{"compound": "LaPdCuZn", "space_group": "R3m", "system": "In_{Zn} center, substituted fraction x = 1/8", "method": "r2SCAN+SOC", "remark": "doubtful: it includes the strain energy of another functional's geometry", "ΔE_sub [eV]": 0.0}
{"compound": "Nb2WMo", "space_group": "P4/mmm", "system": "Mo_{Nb}^0 center, 32 atoms/cell", "method": "DFT-r2SCAN", "D(E) averaged from about 0.4 eV below to about 0.4 eV above E_F [states/eV per atom]": 0.622}